Computed values

We ran DFT-r2SCAN on Sc3PbB (Pm-3m) and found that its calculated E_gap is 0.0 eV.

When Sr2Si5N8 (Pmn21) is calculated with an optimally tuned hybrid with spin-orbit coupling, the calculated E_gap is 5.2 eV. In experiments on it, the optical gap is 4.4 eV (approximate, reflection spectrum).